crystal  case  theory  remark  result
C at the Σ3 (111)[1-10] symmetric tilt grain boundary in fcc Rh  one solute atom per 0.75 nm²  r²SCAN  not checked against measurements; the host has moments that may be an artifact  free-surface segregation energy from an interstitial site in bulk Rh (negative if bound) (solute left where the cleavage finds it) -0.37 eV
N at the coincidence interface of Rh(111) with N-terminated wurtzite AlN(000-1)  A = 0.75 nm² per solute, coincidence lattice of 4:3 surface meshes, azimuthal rotation 30°, AlN strained by -0.1% and -0.1%  r²SCAN  not checked against measurements; an idealized interface, with no sites tried inside the AlN  free-surface segregation energy from an interstitial site in bulk Rh (negative if bound) (solute on the Rh fracture surface) -2.22 eV
O at the coincidence interface of Rh(111) with two sheets of graphene  one solute atom per 0.81 nm², matched at 13:16 surface cells, rotated by 13.9°, graphene strained by -1.6% and -1.6%  r²SCAN+rVV10  not checked against measurements; an idealized interface, with no sites tried inside the graphene; the host has moments that may be an artifact  free-surface segregation energy from an interstitial site in bulk Rh (negative if bound) (solute on the graphene fracture surface) -0.03 eV
N at the Rh(111)/TaN(0001) coincidence interface with Ta-terminated WC-type TaN  A = 1.00 nm² per solute, coincidence lattice of 16:13 surface meshes, azimuthal rotation 13.9°, TaN strained by 1.5% and 1.5%  r²SCAN  not checked against measurements; an idealized interface, with no sites tried inside the TaN; the host has moments that may be an artifact; the conductor would break within itself first  free-surface segregation energy from an interstitial site in bulk Rh (negative if bound) (solute on the TaN fracture surface) -4.68 eV